{"compound": "Ba-Ni-Ir compound BaNi2Ir", "space_group": "R-3m", "method": "r2SCAN", "Ba 5d contribution to N(EF) in states per eV per Ba atom": 0.11, "Ni 3d contribution to N(EF) in states per eV per Ni atom": 1.40, "Ir 5d contribution to N(EF) in states per eV per Ir atom": 1.88}
{"compound": "bismuth tin selenide (BiSn3Se6)", "space_group": "P2_1/m", "method": "r2SCAN+rVV10", "Bi 6s contribution to N(EF) in states per eV per Bi atom": 0.007, "Bi 6p contribution to N(EF) in states per eV per Bi atom": 0.20, "Sn 5s contribution to N(EF) in states per eV per Sn atom": 0.14, "Sn 5p contribution to N(EF) in states per eV per Sn atom": 0.038, "Se 4p contribution to N(EF) in states per eV per Se atom": 0.14}
{"compound": "Mg-V-Ni compound MgVNi14", "space_group": "P4/mmm", "method": "r2SCAN", "V 3d contribution to N(EF) in states per eV per V atom": 0.89, "Ni 3d contribution to N(EF) in states per eV per Ni atom": 0.96}
{"compound": "Ga2Zr8C3N3", "space_group": "P-3m1", "method": "r2SCAN", "Zr 4d contribution to N(EF) in states per eV per Zr atom": 0.32, "Ga 4s contribution to N(EF) in states per eV per Ga atom": 0.016, "Ga 4p contribution to N(EF) in states per eV per Ga atom": 0.15, "C 2p contribution to N(EF) in states per eV per C atom": 0.031, "N 2p contribution to N(EF) in states per eV per N atom": 0.052}